1. Ca₂CdCuGa₆ (space group C222): rev-vdW-DF2 density of electronic states g(E) within roughly 0.4 eV on either side of the Fermi level 0.287 states/eV per atom
2. Mn₂CoRu₃Sn₂ (space group Fmmm): PBEsol density of electronic states g(E) within roughly 0.4 eV on either side of the Fermi level 0.625 states/eV per atom, spin polarisation in the vicinity of the Fermi level 50.94 %, polycrystalline shear modulus in the Voigt-Reuss-Hill approximation 97.88 GPa, isotropic Young's modulus in the Voigt–Reuss–Hill (VRH) scheme 254.1 GPa, largest normal-mode wavenumber at the simulation cell's Brillouin-zone center 296.8 cm-1, maximum local spin moment 3.254 μB